Computed values

With r²SCAN, we obtain for trigonal MoNb₅CN₅ [P3m1] (at 8 GPa) a lattice parameter a of 3.092 Å, a cell length c of 15.19 Å, a mass per unit volume of 8.481 g/cc, an average nearest-neighbor distance ⟨dNN⟩ of 2.173 Å and a ⟨dNN⟩ (Mo site, 6-fold coordination) of 2.179 Å.